Computed values

harmonic transition-state theory on rev-vdW-DF2 run on reaction Rh(MeCp)(chd)* → Rh(cyclo[CH2CHCHCHCHCH])(MeCp)* + H* on Rh(100), chd: 1,3-cyclohexadiene (remark: this method missed its lab check on barriers; a bond is so stretched that an adsorbate may be little more than its pieces; a lower path, on which other bonds change too, may exist) finished: log10 of the reverse rate constant in s⁻¹ at 300 °C, per site at unit coverages = -20.8
harmonic transition-state theory on RPBE//rev-vdW-DF2 run on HCOOH* → HCOO* + H* on Mo(321) precovered with 10.8 F/nm², slab area 1.11 × 10⁻¹⁴ cm² per cell finished: log10 of the reverse rate constant in s⁻¹ at 300 °C, per site at unit coverages = 4.5
harmonic transition-state theory on RPBE//rev-vdW-DF2 run on the reaction Al(Me-amd)(C2H5)2* → Al(C2H5)2* + Me-amd* on Al/Cu-terminated θ-CuAl2(101), Me-amd: N,N'-dimethylacetamidinate finished: log10 of the reverse rate constant in s⁻¹ at 300 °C, per site at unit coverages = 10.1, base-10 logarithm of the reactive sticking coefficient at 300 °C = -10.7
harmonic transition-state theory on RPBE//rev-vdW-DF2 run on reaction RuO(cymene)* → Ru(cymene)* + O* on Ru(10-15) precovered with 8.9 O per nm², 1.69 nm² cell, cymene: p-cymene (remark: the layer rearranges into a lower form than its reference; the layer has a lower arrangement that the search missed; the search may have missed a lower arrangement of the layer) finished: log10 of the reverse rate constant in s⁻¹ at 300 °C, per site at unit coverages = 6.8